AgZnGaTe3 in Cm / perturbation theory (r2SCAN) / electronic relative permittivity ε$_{el}$ provided to AMSET 9.5
Sr4ZrN4 in P-1 / perturbation theory (r2SCAN) / electronic relative permittivity ε$_{el}$ provided to AMSET 5.7
1T-germanium diiodide / perturbation theory (r2SCAN) / electronic relative permittivity ε$_{el}$ provided to AMSET 7.4
ordered In$_{0.875}$Al$_{0.125}$As in F-43m / perturbation theory (r2SCAN) / electronic relative permittivity ε$_{el}$ provided to AMSET 12.0
Y3AlO6 in Cmc21 / perturbation theory (r2SCAN) / electronic relative permittivity ε$_{el}$ provided to AMSET 3.7
CdSbP in C2 / perturbation theory (r2SCAN) / electronic relative permittivity ε$_{el}$ provided to AMSET 15.7
cadmium tin phosphide chalcopyrite / perturbation theory (r2SCAN) / electronic relative permittivity ε$_{el}$ provided to AMSET 10.6
lead metagermanate (PbGeO$_3$) in R-3 / perturbation theory (r2SCAN) / electronic relative permittivity ε$_{el}$ provided to AMSET 4.4
ZnMg$_8$N$_6$ in P6$_3$/mcm / perturbation theory (r2SCAN) / electronic relative permittivity ε$_{el}$ provided to AMSET 5.2
Li2Tl2GeTe4 in Ibam, temperature: 600, bands: hse06, carriers: electrons, doping: 19 / perturbation theory (r2SCAN) / electronic relative permittivity ε$_{el}$ provided to AMSET 8.7
Ni$_2$NbScGe$_2$ in R3m / perturbation theory (r2SCAN) / electronic relative permittivity ε$_{el}$ provided to AMSET 19.6
Al$_2$SrSiO$_3$N$_2$ in P2$_1$2$_1$2$_1$ / perturbation theory (r2SCAN) / electronic relative permittivity ε$_{el}$ provided to AMSET 3.3
SnHgRb$_2$Te$_4$ in I-42m / perturbation theory (r2SCAN) / electronic relative permittivity ε$_{el}$ provided to AMSET 7.5
nadorite (PbSbO$_2$Cl) / perturbation theory (r2SCAN) / electronic relative permittivity ε$_{el}$ provided to AMSET 5.3
BiS2 in C2/m / perturbation theory (r2SCAN) / electronic relative permittivity ε$_{el}$ provided to AMSET 12.0
Zn$_2$HgSe$_3$ in Cc / perturbation theory (r2SCAN) / electronic relative permittivity ε$_{el}$ provided to AMSET 7.8